First-principles data

At the DFT (r2SCAN) level, Zr5Ge3Te [C2/c] shows a net magnetic moment of 0.0 μB/atom. According to hybrid DFT (HSE06), Cu2B2O5 [P-1] has a formation energy of -1.7 eV/atom. According to r²SCAN+rVV10, Ba3PtO [Pm-3m] has a bulk modulus of 46 GPa. At the DFT (r2SCAN) level, the TiPt2Zn(114) surface [I4/mmm] shows a surface energy of 2.1 J/m2. At the DFT (r2SCAN) level, the (0001) face of Na2Dy8Ge6O24(O2) [P-3] shows a surface energy of 0.7 J/m2. At the DFT (r2SCAN) level, TiNbMn2Si2 [Pmn21] shows a largest atomic moment of 2.58 μB, a magnetisation of 0.62 T, a size of the spin polarisation at Fermi level of 16 % and a lead of parallel spins over the best other order of 19 meV per magnetic atom. According to DFT (r2SCAN), CsBaIr4As4 [P4/mmm] has a surface energy of the lowest termination of the easiest face of 0.32 J/m² and a work function of the lowest termination of the easiest face of 1.14 eV. According to DFT (r2SCAN), NaPd5 [P6/mmm] has a shear modulus of 52 GPa and a Young's modulus of 137 GPa. According to DFT (PBEsol), Mg3Pt6HgGa2 [I4/mmm] has a density of 14.35 g/cm³ and a states at Fermi level of 0.22 per eV per atom. At the r²SCAN+rVV10 level, Ac2Te3 [Pnma] shows a net magnetic moment of 0.0 μB/atom. According to r²SCAN+rVV10, CsCuHfSe3 [P21/m] has a density of 6.27 g/cm³, an energy above competing phases of 8 meV/atom and a cohesive energy of 4.59 eV/atom. At the hybrid DFT (HSE06) level, gadolinium pyrosilicate (Gd2Si2O7) [P21/c] shows a calculated least direct gap of 6.43 eV and a calculated band gap with spin-orbit coupling of 6.27 eV. According to DFT (r2SCAN), the (111) surface of Nb2N3 [Ia-3] has a work function of 4.1 eV. At the DFT (r2SCAN) level, ordered TiGe0.25Si1.75 [I212121] shows a density of 4.49 g/cm³, an energy above competing phases of 45 meV/atom, a cohesive energy of 5.11 eV/atom and a states at Fermi level of 0.36 per eV per atom. At the r²SCAN+U level, CdNiIn6V8O32 [P2/m] shows a formation energy of -2.1 eV/atom. According to DFT (r2SCAN), GaRh2O6 [P42/mnm] has a largest atomic moment of 0.37 μB, a magnetisation of 0.00 T, a size of the spin polarisation at Fermi level of 0.00 % and a lead of parallel spins over the best other order of -8 meV per magnetic atom. At the DFT (r2SCAN) level, Zr15MoO6N18 [R3] shows a bulk modulus of 201 GPa. At the r²SCANh level, silver antimonate (AgSbO3) [Pnn2] shows a formation energy of -1.1 eV/atom. According to r²SCAN+rVV10, LiTlCu2Cd2In2S8 [Pmm2] has a bulk modulus of 59 GPa. At the DFT (r2SCAN) level, Na16W7TeO32 [P-43m] shows a volume of 13 Å³/atom. At the hybrid DFT (HSE06) level, CsBa7Bi3Se3 [R3] shows a calculated least direct gap of 1.52 eV and a calculated band gap with spin-orbit coupling of 1.08 eV. According to r²SCAN+rVV10, the BiInSe3(0001) surface [P321] has a surface energy of 0.1 J/m2. At the DFT (r2SCAN) level, barium metaniobate (BaNb2O6) [P-1] shows a formation energy of -3.1 eV/atom. At the DFT (r2SCAN) level, ZrMo2C3 [P63/mmc] shows a formation energy of -0.4 eV/atom. At the DFT (PBEsol) level, the LaCeNiCu2(131) surface [Cmcm] shows a work function of 3.2 eV. At the DFT (PBEsol) level, Ta2ReC2 [I4/mmm] shows a shear modulus of 200 GPa and a Young's modulus of 499 GPa. At the DFT (r2SCAN) level, the (101) surface of ScNi3 [P-4m2] shows a surface energy of 2.1 J/m2. According to r²SCAN+rVV10, LiBiTiO4 [P21/c] has a volume of 12 Å³/atom. At the r²SCAN+rVV10 level, the B2SO6(001) surface [P21/c] shows an ionization energy of 8.5 eV. Measurements on Pb2P2S6 (P21/c) find a band gap of 2.57 eV and a band gap of 2.46 eV (monoclinic). According to hybrid DFT (HSE06), Pb2P2S6 [P21/c] has a calculated least direct gap of 3.16 eV and a calculated band gap with spin-orbit coupling of 2.66 eV. At the DFT (PBEsol) level, Na4Ni7O16 [P-1] shows a bulk modulus of 83 GPa. According to r²SCAN+rVV10, monoclinic thallium gallium diselenide has a bulk modulus of 33 GPa.